crystal  symmetry  case  functional  remark  result  experimental value
CaNiO₂  P4/mmm, No. 123  -  SCAN  -  net spin moment 0.1 μB per atom  -
Cu₂ZnGeSe₄  C2, No. 5  -  GGA-PBEsol  -  calculated bandgap energy 0.0 eV  Cu2ZnGeSe4 (phase not stated): band gap = 1.6 eV (direct)
Co₃AgAu₂Sb₆  R3̄, No. 148  -  PET-OMat-S (machine-learned potential)  -  lowest optical phonon frequency at Γ (imaginary shown as negative) 61.00 cm-1  -
Cs2TlRhCl6  Fm-3m  -  PET-OMAD-S+D3(BJ) (machine-learned potential)  -  mean atomic volume 28 Å³ per atom  -
GaAl₂Sb₃  P3m1, No. 156  P3m1-type order, 33% pairs of dissimilar atoms  HSE  -  density ρ 4.635 g/cm^3; mean nearest-neighbour distance 2.664 Å; lattice parameter along the a axis 4.342 Å; cell length c 21.46 Å  -
CuC₄N₆  P4₂/mnm, No. 136  same cell size and shape as MnC₄N₆  r²SCAN  -  shear modulus (VRH average) 10.37 GPa; Young's modulus (Voigt–Reuss–Hill average) 25.73 GPa; elastic stiffness coefficient c11 6.35 GPa; elastic stiffness coefficient c12 4.27 GPa; elastic stiffness coefficient c13 10.16 GPa; elastic stiffness coefficient c33 189.8 GPa  -
Sr₃Mg₂Cu₂As₄  P3̄m1, No. 164  -  PET-OMat-S+D3(BJ) (machine-learned potential)  without LO-TO splitting  highest Γ-point phonon frequency 293 cm-1  -
C₁₄H₁₄B₂N₂O₁₂Pt  P1̄, No. 2  under 4.5 GPa  HSE06+D3(BJ)  -  calculated direct band gap 2.607 eV  -
ZrSnSSe₃  -  sheet  LDA  doubtful  vacuum work function 6.0 eV  -
TaCoNi₂  Amm2, No. 38  (001) plane strained biaxially by +3%  SCAN  -  reflectance at 589 nm 59.71 %; refractive index n (λ = 589 nm) 4.716; extinction coefficient at 589 nm 3.762; refractive index n (λ = 193 nm) 1.230; extinction coefficient at 193 nm 2.470  -
Al₆N₂P₃As  Cm, No. 8  -  PET-OMat-S (machine-learned potential)  -  K0 97 GPa  -
Nb₃Ni₂  P6₃/mmc, No. 194  [112̄0], [0001] shear strain component = +3.38%  GGA-PBEsol  -  density of states within about 0.2 eV of the Fermi energy 1.266 states/eV per atom; strain energy Es 4.254 meV/atom; shear stress σs 2.447 GPa  -